First-principles data

Compound, System, Method, Remark, Initial-state adsorption energy Ead (negative for binding) [eV], Energy of the product state with respect to the non-interacting reactants [eV]
a-SiO2 with F at an areal density of 4.1 × 10¹⁴ cm⁻², "etch step (*O)2SiF2 + CF2(g) → (*O)SiF2-CF2-*O (CF2 inserting into the Si-O back bond; once the site has reacted with 1 HF), site with one Si having initial d(Si–F) = 1.56, 1.57 Å and d(Si–O) = 1.60, 1.60 Å, breaking the 1.60 Å bond, cell area 1.45 nm²", HSE06-D3(BJ)//r²SCAN+rVV10, "not checked against measurements; one patch of a glass that a learned potential made; one site of one small amorphous model; the surface is metastable, as it has a lower form", -0.23, -0.85